First-principles data

baddeleyite-type hafnium oxide, complex of Hf-site Mg and O-site S, charge -2, on the O site with 3 Hf at 2.04 to 2.14 Å
functional: r²SCAN
Bader atomic charge at a single O site (distance to defect centre: 3.9 Å): -1.31 e
Bader atomic charge at a single O site (distance to defect centre: 4.0 Å): -1.29 e
Bader atomic charge at a single O site (distance to defect centre: 4.9 Å): -1.29 e

pristine tantalum (110) substrate, O atom (in C3H7O; bonded to C, and to 3 Ta of the surface) of reacted iPrOH (split into C3H7O (on Ta) and H (on Ta)), coverage 0.81 per nm²
functional: r2SCAN on r2SCAN+rVV10 geometries
remark: other products may be lower
ground-state Bader charge of O: -1.25 e
Q_Bader of O (final state, incl. core-hole charge): -0.80 e
adsorbate's uptake of Bader electrons in response to core ionisation (overstates the charge transfer): 0.43

metal-insulator-metal stack (amorphous HfO2, W(110) electrodes, O excess of 6.2 atoms/nm²), added O atom (bonded to 3 W at 2.11 to 2.26 Å and 2 Hf at 2.41 to 2.43 Å; 1.4 Å outside the electrode's outer plane) at interstitial O (1.4 Å outside the electrode's outer plane) in a stack
functional: r²SCAN
remark: one small model of the interface; the stack has a lower, rebuilt form
ground-state Bader charge of O: -1.28 e

OH-terminated AlN(0001) with H2O replacing OH on one in four of the top Al atoms, O atom (in C2H3O2; bonded to C; accepting 2 H bonds from O) of reacted acetic acid (split into C2H3O2 (on Al) and H (on O)), coverage 1.00 per nm²
functional: r2SCAN on r2SCAN+rVV10 geometries
remark: the slab has an unscreened polarization field; the surface is metastable, as it has a lower form; other products may be lower
ground-state Bader charge of O: -1.23 e
Q_Bader of O (final state, incl. core-hole charge): -0.70 e
adsorbate's uptake of Bader electrons in response to core ionisation (overstates the charge transfer): 0.16

ordered Hf0.5Zr0.5O2 [Pc, #7], complex of Hf-site Ta and H in an interstitial position, polar orthorhombic phase, Hf and Zr in alternate (001) planes, charge 0
functional: r²SCAN
O Bader charge averaged over 3 atoms located 1.9 Å from the center of the defect: -1.29 e
Bader atomic charge at a single O site (distance to defect centre: 2.0 Å): -1.31 e
Bader atomic charge at a single Zr site (distance to defect centre: 2.6 Å): 2.64 e
Bader atomic charge at a single O site (distance to defect centre: 2.8 Å): -1.32 e
O Bader charge averaged over 3 atoms located 2.9 Å from the center of the defect: -1.31 e
Bader atomic charge at a single Zr site (distance to defect centre: 2.9 Å): 2.67 e

hydroxyl-covered hexagonal La2O3(0001) bearing 10.0 OH groups per square nanometer, surface O atom (bonded to 3 La, and to Zr of the adsorbate; 0.1 Å below the adsorbate-free surface's top heavy atom) beside the adsorbed product of the step O-H* + O-Zr(C5H5)(NMe2)2* → (O)2Zr(C5H5)(NMe2)* + HNMe2 (earlier: ZrCp(NMe2)3 binds at O-H and loses NMe2 as HNMe2), coverage 0.83 per nm²
functional: r2SCAN on r2SCAN+rVV10 geometries
remark: one of several forms of this termination; the surface is metastable, as it has a lower form; the product may have lower forms; a little less sure, as it converged slowly
Q_Bader of O (final state, incl. core-hole charge): -0.80 e

bare (010) face of beta-Ga2O3, surface O atom (bonded to 2 Ga, and to Si of the adsorbate; level with the adsorbate-free surface's top heavy atom) beside reacted SiH4 (split into SiH3 (on O) and H (on Ga)), coverage 0.73 per nm²
functional: r2SCAN on r2SCAN+rVV10 geometries
remark: the surface is metastable, as it has a lower form; other products may be lower
ground-state Bader charge of O: -1.48 e
Q_Bader of O (final state, incl. core-hole charge): -0.88 e

monoclinic ZrO2 [P21/c], Ta on Zr's site next to a vacancy of Zr, charge -3
functional: r²SCAN
Bader atomic charge at a single O site (distance to defect centre: 3.2 Å): -1.30 e
Bader atomic charge at a single O site (distance to defect centre: 3.3 Å): -1.36 e
Bader atomic charge at a single Zr site (distance to defect centre: 3.3 Å): 2.63 e
Bader atomic charge at a single O site (distance to defect centre: 3.4 Å): -1.35 e
Bader atomic charge at a single O site (distance to defect centre: 3.5 Å): -1.27 e
Bader atomic charge at a single Zr site (distance to defect centre: 3.6 Å): 2.60 e

pristine platinum (111) substrate, O atom (bonded to C, and to Pt of the surface; accepting an H bond from O) of intact adsorbed acetylacetone (enol), coverage 0.94 per nm²
functional: r2SCAN on r2SCAN+rVV10 geometries
ground-state Bader charge of O: -1.05 e
Q_Bader of O (final state, incl. core-hole charge): -0.70 e
adsorbate's uptake of Bader electrons in response to core ionisation (overstates the charge transfer): 0.73

zircon-type ZrSiO4, complex of a vacant Si site and H in an interstitial position, charge -3
functional: r²SCAN
Bader atomic charge at a single O site (distance to defect centre: 3.7 Å): -1.49 e
Bader atomic charge at a single Zr site (distance to defect centre: 3.8 Å): 2.67 e

MgO [Fm-3m], Re on Mg's site, charge -1
functional: r²SCAN
O Bader charge averaged over 6 atoms located 2.3 Å from the center of the defect: -1.60 e
Mg Bader charge averaged over 9 atoms located 2.9 Å from the center of the defect: 1.67 e
Mg Bader charge averaged over 6 atoms located 4.2 Å from the center of the defect: 1.66 e
O Bader charge averaged over 2 atoms located 4.7 Å from the center of the defect: -1.67 e

Al2O3(0001) (α phase, clean surface), surface O atom (bonded to 2 Al, and to Si of the adsorbate; 0.3 Å above the adsorbate-free surface's top heavy atom) beside intact adsorbed SiH2(NMe2)2, coverage 0.73 per nm²
functional: r2SCAN on r2SCAN+rVV10 geometries
remark: partly dissociated, with a bond stretched by over 18%; a bond of the surface opens
ground-state Bader charge of O: -1.67 e
Q_Bader of O (final state, incl. core-hole charge): -0.97 e

c-indium oxide, complex of In-site Zr and an O interstitial, charge -1, on the In site with 6 O at 2.13 to 2.23 Å
functional: r²SCAN
Bader atomic charge at a single O site (distance to defect centre: 1.0 Å): -1.27 e
O Bader charge averaged over 3 atoms located 2.1 Å from the center of the defect: -1.31 e
Bader atomic charge at a single O site (distance to defect centre: 2.7 Å): -1.33 e
In Bader charge averaged over 3 atoms located 2.8 Å from the center of the defect: 1.96 e
Bader atomic charge at a single O site (distance to defect centre: 3.0 Å): -1.32 e
Bader atomic charge at a single O site (distance to defect centre: 3.2 Å): -1.28 e

quartz-type germanium dioxide, complex of Ge-site Hf and Ge-site Si, charge 0, atom: O with 1 Si at 1.61 Å and 1 Hf at 1.94 Å, 1.6 Å from the defect
functional: r²SCAN
ground-state Bader charge of O: -1.45 e
change in O Bader charge relative to the perfect crystal: -0.19 e

cubic Sc2O3 [Ia-3], F on O's site next to a vacancy of O, charge -1
functional: r²SCAN
remark: leaves out electrons in basins with no nucleus
Bader atomic charge at a single O site (distance to defect centre: 3.8 Å): -1.39 e
Bader atomic charge at a single Sc site (distance to defect centre: 4.1 Å): 1.91 e
Bader atomic charge at a single O site (distance to defect centre: 4.2 Å): -1.40 e
Bader atomic charge at a single O site (distance to defect centre: 4.3 Å): -1.40 e
Bader atomic charge at a single Sc site (distance to defect centre: 4.7 Å): 1.92 e
Bader atomic charge at a single O site (distance to defect centre: 5.2 Å): -1.38 e

pristine cobalt (0001) substrate, O atom (in ClMoO2; bonded to Mo, and to 2 Co of the surface) of the adsorbed product of the step MoO2Cl2 → MoO2Cl* + Cl*, coverage 1.19 per nm²
functional: r2SCAN on r2SCAN+rVV10 geometries
remark: the product may have lower forms
ground-state Bader charge of O: -1.02 e
Q_Bader of O (final state, incl. core-hole charge): -0.72 e
adsorbate's uptake of Bader electrons in response to core ionisation (overstates the charge transfer): 0.82

clean (111) facet of bixbyite-structured Y2O3, surface O atom (bonded to 3 Y, and to Mo of the adsorbate; 0.1 Å above the adsorbate-free surface's top heavy atom) beside intact adsorbed MoO2Cl2, coverage 0.52 per nm²
functional: r2SCAN on r2SCAN+rVV10 geometries
remark: partly dissociated, with a bond stretched by over 18%; at best metastable, as a reacted form is lower
ground-state Bader charge of O: -1.18 e
Q_Bader of O (final state, incl. core-hole charge): -0.76 e

C-terminated (000-1) surface of 4H-SiC with one hydrogen atom adsorbed on each terminal C, O atom (bonded to C and Si of the surface) of adsorbed atomic O, coverage 1.02 per nm²
functional: r2SCAN on r2SCAN+rVV10 geometries
remark: at best metastable, as a reacted form is lower; a bond of the surface opens
ground-state Bader charge of O: -1.39 e
Q_Bader of O (final state, incl. core-hole charge): -0.81 e
adsorbate's uptake of Bader electrons in response to core ionisation (overstates the charge transfer): 0.42

pristine palladium (111) substrate, O atom (bonded to C; O-C 1.17 Å; one of 2 alike) of intact adsorbed Mo(CO)6, coverage 0.95 per nm²
functional: r2SCAN on r2SCAN+rVV10 geometries
remark: at best metastable, as a reacted form is lower
ground-state Bader charge of O: -1.14 e
Q_Bader of O (final state, incl. core-hole charge): -0.74 e
adsorbate's uptake of Bader electrons in response to core ionisation (overstates the charge transfer): 0.84
spread of the O 1s initial-state shifts across like atoms (highest minus lowest): 0.18 eV

hydroxylated (0001) surface of wurtzite ZnO with 5.6 bridging OH groups per nm², surface O atom (bonded to H and Zn, and to Hf of the adsorbate; donating an H bond to O; 0.5 Å above the adsorbate-free surface's top heavy atom; one of 2 alike) beside intact adsorbed HfCp(NMe2)3, coverage 0.92 per nm²
functional: r2SCAN on r2SCAN+rVV10 geometries
remark: the slab has an unscreened polarization field; partly dissociated, with a bond stretched by over 18%; a bond of the surface opens
ground-state Bader charge of O: -1.35 e
Q_Bader of O (final state, incl. core-hole charge): -1.03 e

bare Cu2O(111), surface O atom (bonded to Cu, and to C and Ga of the adsorbate; 1.1 Å above the adsorbate-free surface's top heavy atom) beside reacted GaMe3 (split into C2H6Ga (on O) and CH3O (with O from the slab, with no bond to the surface)), coverage 0.81 per nm²
functional: r2SCAN on r2SCAN+rVV10 geometries
remark: another termination may be more stable; the surface is metastable, as it has a lower form; includes a rearrangement of the slab; other products may be lower
ground-state Bader charge of O: -1.18 e
Q_Bader of O (final state, incl. core-hole charge): -0.72 e

adsorbate-free CoSi2(111) cut to expose an intact Si-Co-Si sandwich layer, O atom (bonded to Mo, and to Si of the surface) of intact adsorbed MoOCl4, coverage 0.91 per nm²
functional: r2SCAN on r2SCAN+rVV10 geometries
remark: partly dissociated, with a bond stretched by over 18%; at best metastable, as a reacted form is lower
ground-state Bader charge of O: -1.29 e
Q_Bader of O (final state, incl. core-hole charge): -0.85 e
adsorbate's uptake of Bader electrons in response to core ionisation (overstates the charge transfer): 0.70

bare θ-TaN(0001), ending in Ta, O atom (in C2H3O; bonded to C, and to 3 Ta of the surface) of reacted acetic acid (split into C2H3O (on Ta), O (on Ta) and H (on Ta)), coverage 1.12 per nm²
functional: r2SCAN on r2SCAN+rVV10 geometries
remark: the surface is metastable, as it has a lower form; other products may be lower
ground-state Bader charge of O: -1.20 e
Q_Bader of O (final state, incl. core-hole charge): -0.77 e
adsorbate's uptake of Bader electrons in response to core ionisation (overstates the charge transfer): 0.66

α-cristobalite SiO2(101) surface with 4.9 single silanol groups per nm², surface O atom (bonded to H and Si, and to In of the adsorbate; level with the adsorbate-free surface's top heavy atom) beside the adsorbed product of the step O-InEt2* + O3 → O-InEt(OOOEt)* (earlier: InEt3 binds at O-H and loses Et as C2H6), coverage 0.61 per nm²
functional: r2SCAN on r2SCAN+rVV10 geometries
remark: the product may have lower forms
ground-state Bader charge of O: -1.46 e
Q_Bader of O (final state, incl. core-hole charge): -1.03 e

a-Ta2O5 (4.7 OH/nm²), surface O atom (bonded to Ta, and to Al of the adsorbate; 0.2 Å below the adsorbate-free surface's top heavy atom) beside the adsorbed product of the step O-H* + O-AlMeCl* → (O)2AlCl* + CH4 (earlier: AlMe2Cl monomer binds at O-H and loses Me as CH4), coverage 0.79 per nm²
functional: r2SCAN on r2SCAN+rVV10 geometries
remark: one small patch, and a learned potential made the glass; the surface is metastable, as it has a lower form; the product may have lower forms
ground-state Bader charge of O: -1.31 e
Q_Bader of O (final state, incl. core-hole charge): -0.77 e

hafnon (hafnium silicate), complex of O-site F and a vacant Si site, charge -3
functional: r²SCAN
Bader atomic charge at a single O site (distance to defect centre: 2.0 Å): -1.16 e
O Bader charge averaged over 2 atoms located 2.2 Å from the center of the defect: -1.17 e
Bader atomic charge at a single Hf site (distance to defect centre: 2.4 Å): 2.72 e
Bader atomic charge at a single Hf site (distance to defect centre: 2.8 Å): 2.73 e
O Bader charge averaged over 2 atoms located 3.0 Å from the center of the defect: -1.48 e
O Bader charge averaged over 2 atoms located 3.1 Å from the center of the defect: -1.48 e

Pt(111)-electrode/monoclinic HfO2(010)/Pt(111)-electrode structure, O atom (bonded to 4 Hf at 2.08 to 2.30 Å; 3.8 Å from the defect's centre; 4.1 Å into the monoclinic HfO2(010) from the electrode's outer plane) at interstitial N (1.2 Å outside the electrode's outer plane) in a stack
functional: r²SCAN
remark: one small model of the interface
ground-state Bader charge of O: -1.37 e
on-site electron population difference, core-hole state minus ground state, in bands within ~1 eV of EF: 0.00

metal-insulator-metal stack of monoclinic (010) HfO2 with (001) TiN electrodes and an additional oxygen dose of 7.5 × 10¹⁴ atoms/cm², O atom (bonded to 1 Ti at 1.98 Å and 2 Hf at 2.12 Å; 2.4 Å from the defect's centre; 1.9 Å into the monoclinic HfO2(010) from the electrode's outer plane) at an O vacancy (4.1 Å into the monoclinic HfO2(010) from the electrode's outer plane) in a stack
functional: r²SCAN
remark: one small model of the interface; includes a wider rearrangement of the stack; atoms move off their sites; the defect has rebonded away from its first site; a lower structure may be missing
ground-state Bader charge of O: -1.34 e
on-site electron population difference, core-hole state minus ground state, in bands within ~1 eV of EF: 0.00

pristine aluminum (111) substrate, O atom (in C6O5W; bonded to C; one of 5 alike) of reacted W(CO)6 (split into C6O5W (on Al) and O (on Al)), coverage 0.91 per nm²
functional: r2SCAN on r2SCAN+rVV10 geometries
remark: other products may be lower
ground-state Bader charge of O: -1.16 e
Q_Bader of O (final state, incl. core-hole charge): -0.74 e
adsorbate's uptake of Bader electrons in response to core ionisation (overstates the charge transfer): 0.67
spread of the O 1s initial-state shifts across like atoms (highest minus lowest): 0.79 eV

vanadium carbide (VC) [Fm-3m, #225], V_C–O complex, O next to 6 V
functional: r²SCAN
remark: run without spin, though r2SCAN would give the crystal moments
net Bader charge of oxygen: -1.32 e
Bader atomic volume of oxygen: 10.1 Å^3

hydroxyl-covered anatase TiO2(001) with a terminal OH density of 4.7 × 10¹⁴ cm⁻², surface O atom (bonded to 2 Ti, and to Hf of the adsorbate; 1.4 Å below the adsorbate-free surface's top heavy atom; one of 2 alike) beside intact adsorbed HfF4, coverage 0.78 per nm²
functional: r2SCAN on r2SCAN+rVV10 geometries
remark: the real surface's full reconstruction is left out
ground-state Bader charge of O: -1.20 e
Q_Bader of O (final state, incl. core-hole charge): -0.76 e
spread of the O 1s initial-state shifts across like atoms (highest minus lowest): 0.20 eV

excess oxygen atom in a-Ta50Si20N30, in one cell, at the most stable site, with nearby atoms Ta 2.09, Ta 2.11, Ta 2.15, Ta 2.20 Å away
functional: r²SCAN
remark: a most stable site has a host atom moved to another place, and a lower one may have been missed; a learned potential made the glass
QTAIM charge on O: -1.32 e
approximate partial volume of O: 1.3 Å^3
largest single-atom displacement in the host matrix (species: N): 4.55 angstrom